First-principles data

Formula, Case, Functional, Remark, Result
substitutional Na on the Ta site in amorphous Ta50N32O18, site average, RPBE on r2SCAN geometries, not checked against measurements; a learned potential made the glass, substitutional defect formation energy (bulk Na and bulk Ta reservoirs) 1.23 eV
O in place of one Ta atom 4.2 Å below the Si-terminated TaSi2(10-12) surface, O relaxes off the site, BEEF-vdW on rescaled rev-vdW-DF2 geometries, the same calculation in rev-vdW-DF2 missed its lab check on pure metals, "reaction energy for substituting O for Ta, consuming H2O(g) and releasing H2(g) and Ta(s) 4.23 eV"
Cl substituting for one Rh atom 2.2 Å beneath the stepped Rh(211) surface, optimized geometry has Cl off its nominal site, rev-vdW-DF2, "this method missed its lab check on pure metals; metastable, as the impurity lies over 1 eV lower away from the site", formation energy of substitutional Cl on the Rh site relative to HCl(g) − 1/2 H2(g) and Rh(s) 2.92 eV; energy change on moving the impurity to this site from an equivalent site 4.5 Å below the surface -0.52 eV
Ru(0001) with one top-layer Ru atom replaced by In, -, rev-vdW-DF2, this method missed its lab check on pure metals, "substitution energy of In for Ru (In referenced to gas-phase InH3 minus 3/2 H2, Ru to solid Ru) -3.51 eV; energy change on moving the impurity to this site from an equivalent site 4.2 Å below the surface -2.50 eV"
Ti_Si defect in the topmost plane of the Si-terminated (110) surface of Mo3Si, -, rev-vdW-DF2, this method missed its lab check on pure metals, substitution energy of Ti for Si relative to bulk Ti and bulk Si 1.50 eV; energy change on moving the impurity to this site from an equivalent site 3.2 Å below the surface 0.50 eV
"O_Co in CoSi(100) (Co/Si-terminated, site depth 3.0 Å)", optimized geometry has O off its nominal site, RPBE on rescaled rev-vdW-DF2 geometries, "the same calculation in rev-vdW-DF2 missed its lab check on pure metals; the clean slab may be magnetic; run without spin, though it may be magnetic", E_f(O_Co) referenced to H2O(g) − H2(g) and to FM bulk Co 3.04 eV
O in place of one Ta atom 0.6 Å below the N-terminated ε-TaN(10-11) surface, O relaxes off the site, rev-vdW-DF2, "this method missed its lab check on pure metals; metastable, as the impurity lies over 1 eV lower away from the site", "reaction energy for substituting O for Ta, consuming H2O(g) and releasing H2(g) and Ta(s) 1.20 eV"
Zn in place of one Ti atom 1.0 Å below the Si-terminated C54-TiSi2(111) surface, axes a < b < c, BEEF-vdW on rescaled rev-vdW-DF2 geometries, the same calculation in rev-vdW-DF2 missed its lab check on pure metals; the clean surface is partly reconstructed, substitution energy of Zn for Ti relative to bulk Zn and bulk Ti 2.17 eV; energy change on moving the impurity to this site from an equivalent site 4.7 Å below the surface -1.28 eV
one nitrogen atom incorporated on the zirconium sublattice of ZrSi2 at 4.6 Å below the silicon-terminated (021) face, "axes c < a < b, N relaxes off the site", rev-vdW-DF2, this method missed its lab check on pure metals, "substitution energy of N for Zr (N referenced to gas-phase NH3 minus 3/2 H2, Zr to solid Zr) 4.42 eV"
Ge in place of one Cu atom in the top plane of the Cu(111) surface, -, r2SCAN+rVV10 on rescaled rev-vdW-DF2 geometries, the same calculation in rev-vdW-DF2 missed its lab check on pure metals, substitution energy of Ge for Cu relative to bulk Ge and bulk Cu -0.78 eV; energy change on moving the impurity to this site from an equivalent site 4.1 Å below the surface -0.77 eV
one arsenic atom incorporated on the nickel sublattice of NiAl at 4.3 Å below the aluminum-terminated (100) face, -, rev-vdW-DF2, this method missed its lab check on pure metals; the clean slab may be magnetic, "E_sub (As from AsH3(g) − 3/2 H2(g), Ni to FM bulk Ni) 1.91 eV"
substitutional Al at the Si site 2.5 Å below the Ni/Si-terminated NiSi(111) surface, lattice parameters b < a < c, RPBE on rescaled rev-vdW-DF2 geometries, the same calculation in rev-vdW-DF2 missed its lab check on pure metals, substitution energy of Al for Si relative to bulk Al and bulk Si -0.06 eV; energy change on moving the impurity to this site from an equivalent site 4.9 Å below the surface 0.05 eV
Si-terminated IrSi(011) surface with one Si atom at 4.5 Å depth replaced by Ag, lattice parameters b < a < c, rev-vdW-DF2, "this method missed its lab check on pure metals; a whole plane shifted sideways, so it may depend on the slab's size", substitution energy of Ag for Si relative to bulk Ag and bulk Si 3.51 eV
one ruthenium atom incorporated on the cobalt sublattice of CoSi2 at 0.7 Å below the silicon-terminated (111) face, -, BEEF-vdW on rescaled rev-vdW-DF2 geometries, the same calculation in rev-vdW-DF2 missed its lab check on pure metals; the thin clean slab is slightly more stable with its upper planes slid, "Ru_Co defect formation energy (μ_Ru from solid Ru, μ_Co from ferromagnetic bulk Co) 0.38 eV"
Mn in place of one Mo atom 0.7 Å below the stepped Mo(321) surface, -, RPBE on rescaled rev-vdW-DF2 geometries, the same calculation in rev-vdW-DF2 missed its lab check on pure metals, energy change on replacing one Mo with Mn (free-atom Mn and solid Mo references) -3.21 eV
Si-terminated PtSi(011) surface with one Si atom at 3.1 Å depth replaced by B, lattice parameters b < a < c, BEEF-vdW on rescaled rev-vdW-DF2 geometries, the same calculation in rev-vdW-DF2 missed its lab check on pure metals, "substitution energy of B for Si (B referenced to gas-phase BH3 minus 3/2 H2, Si to solid Si) 0.42 eV; energy change on moving the impurity to this site from an equivalent site 5.1 Å below the surface -0.07 eV"
substitutional W at the Ru site 4.2 Å below the Al/Ru-terminated RuAl(110) surface, -, rev-vdW-DF2, this method missed its lab check on pure metals, substitution energy of W for Ru relative to bulk W and bulk Ru 1.30 eV
"Cl-doped W(100) (one substitutional dopant, site 4.6 Å below the surface)", -, rev-vdW-DF2, this method missed its lab check on pure metals, formation energy of substitutional Cl on the W site relative to HCl(g) − 1/2 H2(g) and W(s) 5.09 eV
C in place of one Pd atom 3.9 Å below the Pd(100) surface, C relaxes off the site, BEEF-vdW on rescaled rev-vdW-DF2 geometries, the same calculation in rev-vdW-DF2 missed its lab check on pure metals, "ΔE_sub for C replacing Pd, with μ(C) = E(CH4, gas) − 2 E(H2, gas) and μ(Pd) = E(solid Pd) per atom 2.46 eV"
substitutional Cu at a top-layer Al site of the Al-terminated γ-TiAl(110) surface, (hkl) based on the 4-atom cell, RPBE on rescaled rev-vdW-DF2 geometries, the same calculation in rev-vdW-DF2 missed its lab check on pure metals, substitution energy of Cu for Al relative to bulk Cu and bulk Al 0.50 eV; energy change on moving the impurity to this site from an equivalent site 5.5 Å below the surface -0.18 eV
Ti on W's site in amorphous W2N, mean over sites, PBEsol on r2SCAN geometries, not checked against measurements; a learned potential made the glass, substitutional defect formation energy (bulk Ti and bulk W reservoirs) -1.05 eV
Ir on Ti's site in amorphous Ti35Al15N50, mean over sites, r2SCAN, not checked against measurements; a learned potential made the glass, substitutional defect formation energy (bulk Ir and bulk Ti reservoirs) 3.54 eV
Sc-terminated ScSi(010) surface with one Sc atom at 2.6 Å depth replaced by W, axes c < a < b, BEEF-vdW on rescaled rev-vdW-DF2 geometries, "the same calculation in rev-vdW-DF2 missed its lab check on pure metals; run without spin, though it may be magnetic", substitution energy of W for Sc relative to bulk W and bulk Sc 2.08 eV
"Cu-substituted tetragonal MoSi2(110) (one Mo site, 0.1 Å below the Mo/Si-terminated surface)", -, RPBE on rescaled rev-vdW-DF2 geometries, the same calculation in rev-vdW-DF2 missed its lab check on pure metals, substitution energy of Cu for Mo relative to bulk Cu and bulk Mo 0.50 eV; energy change on moving the impurity to this site from an equivalent site 4.6 Å below the surface -2.61 eV
Ti in place of one Ir atom 2.2 Å below the Ir(111) surface, -, RPBE on rescaled rev-vdW-DF2 geometries, the same calculation in rev-vdW-DF2 missed its lab check on pure metals, substitution energy of Ti for Ir relative to bulk Ti and bulk Ir -3.24 eV; energy change on moving the impurity to this site from an equivalent site 4.4 Å below the surface -0.64 eV
substitutional Al on the W site in amorphous WN, site average, RPBE on r2SCAN geometries, not checked against measurements; a learned potential made the glass, substitutional defect formation energy (bulk Al and bulk W reservoirs) -0.57 eV
Zn in place of one Si atom 4.2 Å below the Ru/Si-terminated CsCl-type RuSi(110) surface, -, BEEF-vdW on rescaled rev-vdW-DF2 geometries, the same calculation in rev-vdW-DF2 missed its lab check on pure metals, substitution energy of Zn for Si relative to bulk Zn and bulk Si 0.74 eV
Al substituting for one Si atom at a depth of 0.5 Å in Si-terminated tetragonal WSi2(112), -, RPBE on rescaled rev-vdW-DF2 geometries, the same calculation in rev-vdW-DF2 missed its lab check on pure metals, substitution energy of Al for Si relative to bulk Al and bulk Si 0.01 eV; energy change on moving the impurity to this site from an equivalent site 4.4 Å below the surface -0.18 eV
Al-terminated θ-CuAl2(001) surface with one Al atom at 2.3 Å depth replaced by Ni, -, BEEF-vdW on rescaled rev-vdW-DF2 geometries, the same calculation in rev-vdW-DF2 missed its lab check on pure metals, "substitution energy E_sub (Ni from FM bulk Ni, Al to bulk Al) -0.18 eV; energy change on moving the impurity to this site from an equivalent site 4.7 Å below the surface -0.08 eV"
one titanium atom incorporated on the tantalum sublattice of Al3Ta at 4.0 Å below the aluminum-terminated (110) face, -, r2SCAN+rVV10 on rescaled rev-vdW-DF2 geometries, the same calculation in rev-vdW-DF2 missed its lab check on pure metals, substitution energy of Ti for Ta relative to bulk Ti and bulk Ta -0.25 eV
Al(111) with one top-layer Al atom replaced by P, -, r2SCAN+rVV10 on rescaled rev-vdW-DF2 geometries, the same calculation in rev-vdW-DF2 missed its lab check on pure metals, "substitution energy of P for Al (P referenced to gas-phase PH3 minus 3/2 H2, Al to solid Al) 0.06 eV; energy change on moving the impurity to this site from an equivalent site 4.7 Å below the surface -0.41 eV"
substitutional Rh at the Sc site 4.9 Å below the Al/Sc-terminated Al3Sc(111) surface, -, rev-vdW-DF2, this method missed its lab check on pure metals, substitution energy of Rh for Sc relative to bulk Rh and bulk Sc 1.03 eV